Computed values

LaAg2Al2 [Cmme], substitutional gold on the silver site (4-fold site), 1 in every 12 substituted by DFT (r2SCAN) => density of states within about 0.4 eV of the Fermi energy 0.541 states/eV per atom